First-principles data

RPBE//rev-vdW-DF2 run on CHN(CH)CH2CHN on the Co/Si-terminated (110) surface of CoSi2 (remark: the same calculation in rev-vdW-DF2 missed its lab check) finished: reaction energy to form it from the gases CH4, NH3 and H2 = 7.30 eV
HSE06 run on interface-adjacent H interstitial in the SiO2/GaN(1-100) heterostructure, 2.1 Å into the amorphous SiO2 from interface 1, bonded to 1 O at charge +1, bonded to 1 Ga at charge -1, Fermi level at the VBM of GaN, against H2 molecules (remark: one site in one model; not checked against measurements) finished: formation energy of the +1 charge state = -2.39 eV
r²SCAN+rVV10//rev-vdW-DF2 run on HCO on I-precovered Mo(321) (5.4 I/nm²), 1.11 nm² cell (remark: the same calculation in rev-vdW-DF2 missed its lab check on clean surfaces) finished: reaction energy to form it from the gases CH4, H2O and H2 = 1.12 eV, change in adsorption energy relative to the clean surface (positive = weaker binding) = 0.90 eV
optB88-vdW//rev-vdW-DF2 run on Hf(N(CH3)2)(NH2)Cp adsorbed on Hf/N-terminated HfN(100) (remark: the same calculation in rev-vdW-DF2 missed its lab check) finished: E_form using solid Hf and CH4, NH3 and H2 gases as references = 2.62 eV
HISS run on Sn_In near the a-HfO2/a-In3GaZn2O8 interface, 4.0 Å into the amorphous In3GaZn2O8 from interface 2, at a site bonded to 5 O, Fermi level at the VBM of amorphous In3GaZn2O8, against grey Sn and tetragonal In (remark: one site in one model; a hybrid's energy for a metal is a doubtful reference; not checked against measurements) finished: formation energy of the +1 charge state = -2.51 eV
r2SCAN run on interstitial indium near the interface between amorphous Al2O3 and the underlying amorphous InGa3Zn2O8, 5.7 Å into the amorphous InGa3Zn2O8 from interface 2, bonded to 6 O at charge +3, bonded to 1 In + 3 O at charge +1, Fermi level at the VBM of amorphous InGa3Zn2O8, against tetragonal In (remark: one site in one model; not converged with the cell's size; not checked against measurements) finished: formation energy of the +3 charge state = -5.63 eV
rev-vdW-DF2 run on Al(CH3)2 adsorbed on Al/Ni-terminated NiAl(110) precovered with 1.2 iPr-dad per nm², 1.64 nm² cell, iPr-dad: 1,4-diisopropyl-1,4-diazabutadiene (remark: this method missed its lab check on clean surfaces) finished: reaction energy of formation from solid aluminum, gaseous CH4 and gaseous H2 = 0.10 eV
optB88-vdW//rev-vdW-DF2 run on Ti(CH3)Cl2 on the N/Ti-terminated (100) surface of TiN (remark: the same calculation in rev-vdW-DF2 missed its lab check) finished: E_form using solid Ti and CH4, HCl and H2 gases as references = -4.08 eV